Calculated properties

chalcopyrite MgSiAs2 (I-42d), Y substituting for Mg, 1 in 16 by HSE06 (remark: doubtful) => total spin magnetic moment of the cell 1 Bohr magnetons
TlSnCl3 (R-3), In substituting for Sn, 1 in 6 by rVV10 => total spin magnetic moment of the cell 1 Bohr magnetons, max. atomic spin moment m_s 0.340 Bohr magnetons
CaRu2O6 (P-31m), neutral Ca-on-Ru antisite, 27-atom cell by BLYP (remark: doubtful: a missing or small moment may come from starting with too little spin, or none) => total spin magnetic moment of the cell 0.002 Bohr magnetons, max. atomic spin moment m_s 0.000 Bohr magnetons
ZnInGaSe3Te (#1), neutral gallium on the tellurium site, 35-atom cell by r2SCAN => total spin magnetic moment of the cell 1 Bohr magnetons, max. atomic spin moment m_s 0.155 Bohr magnetons
SrAgVO4 (P21/m), neutral V-on-Sr antisite, 28-atom cell by PBEsol (remark: doubtful: the moment doesn't fit the electron count, so bands are partly filled on this k-mesh) => total spin magnetic moment of the cell 1.5 Bohr magnetons, max. atomic spin moment m_s 1.118 Bohr magnetons
Ruddlesden–Popper Sr3Ti2O7 (I4/mmm), Ir substituting for Sr (9-fold site), 1 in 12 by BLYP => total spin magnetic moment of the cell 1 Bohr magnetons, max. atomic spin moment m_s 0.653 Bohr magnetons
Al2O3 (#60), molybdenum-for-aluminum substitution, 12.5% Mo by SCAN => total spin magnetic moment of the cell 3 Bohr magnetons
Ba6Ge2O (P21/c), Cl substituting for O, 1 in 4 by GAM (remark: doubtful) => total spin magnetic moment of the cell 0.308 Bohr magnetons, max. atomic spin moment m_s 0.008 Bohr magnetons
AgCl (R3m), S substituting for Cl (site 2 of 4), 1 in 16 by LDA (remark: doubtful: the moment doesn't fit the electron count, so bands are partly filled on this k-mesh) => total spin magnetic moment of the cell 0.776 Bohr magnetons, max. atomic spin moment m_s 0.294 Bohr magnetons
PtRu2NiGe4 (Pm), Au substituting for Ru (site 1 of 2), 12.5% Au by r2SCAN (remark: doubtful: the moment doesn't fit the electron count, so bands are partly filled on this k-mesh) => total spin magnetic moment of the cell 1.401 Bohr magnetons, max. atomic spin moment m_s 0.348 Bohr magnetons
LiNbO2 (#194), sodium-for-niobium substitution, 1 in 8 by AM05 (remark: doubtful: the moment doesn't fit the electron count, so bands are partly filled on this k-mesh) => total spin magnetic moment of the cell 0.750 Bohr magnetons, max. atomic spin moment m_s 0.184 Bohr magnetons
Tl2CrFeF6 (#139), neutral interstitial iron, 30-atom cell by PBEsol => total spin magnetic moment of the cell 26 Bohr magnetons, max. atomic spin moment m_s 3.283 Bohr magnetons
Sr2RuAgO6 (#146), barium-for-strontium substitution (6-fold site), 1 in 8 by r2SCAN => total spin magnetic moment of the cell 4 Bohr magnetons, max. atomic spin moment m_s 1.256 Bohr magnetons
Ba2La2NiTe2O12 (R-3), neutral La vacancy, 38-atom cell by r2SCAN => total spin magnetic moment of the cell 7 Bohr magnetons, max. atomic spin moment m_s 1.899 Bohr magnetons
Pd7Ni (#225), silver-for-nickel substitution, 1 in 4 by r2SCAN (remark: doubtful) => total spin magnetic moment of the cell 12.67 Bohr magnetons
Ba2BiInSe5 (#36), titanium-for-bismuth substitution, 16.7% Ti by PBEsol (remark: doubtful: the moment doesn't fit the electron count, so bands are partly filled on this k-mesh) => total spin magnetic moment of the cell 0.750 Bohr magnetons, max. atomic spin moment m_s 0.539 Bohr magnetons